compound & case & functional & remark & result \\
\hline
gaseous WMe4 & name: tetramethyltungsten & ωB97M-V without VV10//ωB97X-D3(BJ) & - & dipole moment 0.00 D \\
gaseous Ni(OMe)2 & name: dimethoxonickel & ωB97M-V without VV10//ωB97X-D3(BJ) & - & dipole moment 0.01 D \\
gaseous PCl2(NMe2) & - & PBE0-D3(BJ) & - & dipole moment 3.25 D; HOMO energy -7.46 eV; computed HOMO-LUMO gap 6.64 eV; zero-point energy 227.5 kJ/mol; standard entropy at 298 K 384 J/(mol K); harmonic wavenumber of the strongest infrared band 461 cm-1 \\
gaseous W(CF3)F5 & - & PBE0-D3(BJ) & - & dipole moment 0.71 D; HOMO energy -9.82 eV; computed HOMO-LUMO gap 5.24 eV; zero-point energy 70.3 kJ/mol; standard entropy at 298 K 436 J/(mol K); harmonic wavenumber of the strongest infrared band 721 cm-1 \\
gaseous MoO(OB(OSiH3)2)Cl3 & - & ωB97X-D3(BJ) & - & dipole moment 3.47 D \\
gaseous FeBr(CO)3 & name: bromotricarbonyliron & ωB97M-V without VV10//ωB97X-D3(BJ) & a ground state's spin is unsure & dipole moment 3.17 D \\
gaseous Sn(nBu)Cl3 & - & PBE0-D3(BJ) & - & dipole moment 4.07 D; HOMO energy -8.62 eV; computed HOMO-LUMO gap 6.69 eV; zero-point energy 330.7 kJ/mol; standard entropy at 298 K 474 J/(mol K); harmonic wavenumber of the strongest infrared band 379 cm-1 \\
gaseous NBr2 & - & PBE0-D3(BJ) & - & dipole moment 0.87 D; HOMO energy -7.67 eV; computed HOMO-LUMO gap 4.11 eV; zero-point energy 8.6 kJ/mol; standard entropy at 298 K 295 J/(mol K); harmonic wavenumber of the strongest infrared band 649 cm-1 \\
gaseous Si(CH2CH3)(CH3)3 & - & ωB97X-D3(BJ) & - & dipole moment 0.05 D \\
gaseous SiHCl2NHC(CH3)3 & - & ωB97X-D3(BJ) & - & dipole moment 2.89 D \\
gaseous Hf(C12H26N2O2)(OiPr)2 (C12H26N2O2 has SMILES CN(CCN(C)CC(C)(C)[O-])CC(C)(C)[O-]) & from the crystal with space group P-1, 2 formula units per primitive cell, hypothetical packing copied from the Ti analogue & rev-vdW-DF2 & - & dipole moment 4.37 D; mean Hf-O bond length 1.996 Å; mean Hf-N bond length 2.438 Å \\
gaseous Mo(NHSiH2NHSiH2Cl)Cl4 & - & ωB97X-D3(BJ) & - & dipole moment 2.38 D \\
F + Ca system (two neutral atoms in free space) & lowest electronic state found, positive if the Ca end is positive & scalar-relativistic r2SCAN & - & dipole moment (1.5 Å apart) 0.27 D; dipole moment (1.6 Å apart) 0.87 D \\
gaseous NbF3 & name: niobium trifluoride & ωB97M-V without VV10//ωB97X-D3(BJ) & a ground state's spin is unsure & dipole moment 1.14 D \\
an isolated pair of neutral Co and Zn atoms & lowest electronic state found, positive if the Zn end is positive & scalar-relativistic r2SCAN & - & dipole moment (0.25 Å apart) -0.13 D; dipole moment (0.3 Å apart) -0.37 D; dipole moment (0.35 Å apart) -0.96 D; dipole moment (0.4 Å apart) -0.72 D; dipole moment (0.45 Å apart) -0.90 D; dipole moment (0.5 Å apart) -0.96 D \\
He + Os system (two neutral atoms in free space) & lowest electronic state found, positive if the Os end is positive & scalar-relativistic r2SCAN & - & dipole moment (2.4 Å apart) -0.75 D; dipole moment (2.6 Å apart) -0.53 D; dipole moment (2.8 Å apart) -0.37 D; dipole moment (3 Å apart) -0.25 D \\
gaseous SiCl(CH3)2(OCHO) & - & ωB97X-D3(BJ) & - & dipole moment 0.45 D \\
gaseous WH3 & name: tungsten trihydride & ωB97M-V without VV10//ωB97X-D3(BJ) & - & dipole moment 1.66 D \\
gaseous SiCl4(py) & py: pyridine & PBE0-D3(BJ) & - & dipole moment 3.28 D; HOMO energy -7.62 eV; computed HOMO-LUMO gap 6.59 eV; zero-point energy 255.2 kJ/mol; standard entropy at 298 K 495 J/(mol K); harmonic wavenumber of the strongest infrared band 622 cm-1 \\
gaseous OsF6 & name: osmium hexafluoride & ωB97M-V without VV10//ωB97X-D3(BJ) & - & dipole moment 0.00 D \\
S + K system (two neutral atoms in free space) & lowest electronic state found, positive if the K end is positive & scalar-relativistic r2SCAN & - & dipole moment (0.15 Å apart) -0.38 D; dipole moment (0.2 Å apart) 0.35 D; dipole moment (0.25 Å apart) 1.60 D; dipole moment (0.3 Å apart) 2.19 D; dipole moment (0.35 Å apart) -2.44 D; dipole moment (0.4 Å apart) 3.64 D \\
gaseous Si(NMe2)3(NC4H8) & NC4H8: pyrrolidino & PBE0-D3(BJ) & - & dipole moment 0.27 D; HOMO energy -5.81 eV; computed HOMO-LUMO gap 5.55 eV; zero-point energy 969.6 kJ/mol; standard entropy at 298 K 597 J/(mol K); harmonic wavenumber of the strongest infrared band 2974 cm-1 \\
gaseous Ni(SiH3)2(CO)3 & - & ωB97X-D3(BJ) & - & dipole moment 1.45 D \\
gaseous Ni(CO)2(PMe3) & name: dicarbonyl(trimethylphosphine)nickel & ωB97M-V without VV10//ωB97X-D3(BJ) & - & dipole moment 4.39 D \\
an isolated pair of neutral Cu and Pb atoms & lowest electronic state found, positive if the Pb end is positive & scalar-relativistic r2SCAN & - & dipole moment (0.35 Å apart) -2.43 D; dipole moment (0.4 Å apart) -1.92 D; dipole moment (0.45 Å apart) -4.34 D; dipole moment (0.5 Å apart) -4.61 D; dipole moment (0.6 Å apart) -3.12 D; dipole moment (0.7 Å apart) -1.82 D \\
gaseous MoCl3(OtBu) & name: (tert-butoxo)trichloromolybdenum & ωB97M-V without VV10//ωB97X-D3(BJ) & - & dipole moment 4.73 D \\
gaseous BiF5 & name: bismuth pentafluoride & ωB97M-V without VV10//ωB97X-D3(BJ) & - & dipole moment 0.00 D \\
gaseous InMe3(thf) & name: trimethyl(tetrahydrofuran)indium & ωB97M-V without VV10//ωB97X-D3(BJ) & - & dipole moment 3.79 D \\
gaseous Ge(iPrCp)2 & - & PBE0-D3(BJ) & - & dipole moment 0.57 D; HOMO energy -5.94 eV; computed HOMO-LUMO gap 5.52 eV; zero-point energy 881.0 kJ/mol; standard entropy at 298 K 574 J/(mol K); harmonic wavenumber of the strongest infrared band 804 cm-1 \\
gaseous SnHI2 & name: hydridodiiodotin & ωB97M-V without VV10//ωB97X-D3(BJ) & - & dipole moment 1.64 D \\
gaseous IrH(C2H4)CpCl & - & ωB97X-D3(BJ) & - & dipole moment 5.58 D \\
gaseous Ru(CO)4(py) & py: pyridine & PBE0-D3(BJ) & - & dipole moment 6.92 D; HOMO energy -6.05 eV; computed HOMO-LUMO gap 3.96 eV; zero-point energy 326.6 kJ/mol; standard entropy at 298 K 529 J/(mol K); harmonic wavenumber of the strongest infrared band 2051 cm-1 \\